## MgCrO4 (space group P21/c)
DFT-PBEsol results
ΔH_f: -2.11 eV/atom
lab value: MgCrO4 (phase not stated): formation enthalpy -318.3 kcal/mol, or -2.3 eV/atom

## KRb3Li2Bi2 (space group Pm)
DFT (r2SCAN) results
ΔH_f: -0.55 eV/atom

## TaNbV4 (space group F-43m)
hybrid DFT (HSE06) results
remark: doubtful: it includes the strain energy of another functional's geometry
ΔH_f: -0.13 eV/atom

## InB3N2Sb2 (space group P-4m2)
r2SCAN+SOC results
ΔH_f: 0.54 eV/atom

## NaNbS3 (space group R-3)
SevenNet-0+D3(BJ) (machine-learned potential) results
ΔH_f: -1.03 eV/atom

## SrZnInGe2 (space group Imm2)
N12 results
ΔH_f: -0.22 eV/atom

## Ca4AgZn (space group P4/mmm)
hybrid DFT (HSE06) results
remark: doubtful: it includes the strain energy of another functional's geometry
ΔH_f: -0.15 eV/atom

## K3Ta2NbO9 (space group P-3m1)
BLYP results
remark: doubtful: it includes the strain energy of another functional's geometry
ΔH_f: -2.82 eV/atom